DFT results

With mTASK, we obtain for a neutral vacancy on the Sr sublattice (V_Sr) (site 4 of 4) in Sr6IrRh [Amm2] (simulation box of 24 atoms) a density of states within about 0.4 eV of the Fermi energy of 0.502 states/eV per atom.

With vdW-DF-cx, we obtain for a Hf-on-Zr substitution (Hf_Zr) in YZrZn [Cmcm] (substituted fraction x = 1/12) a density of states within about 0.4 eV of the Fermi energy of 0.859 states/eV per atom.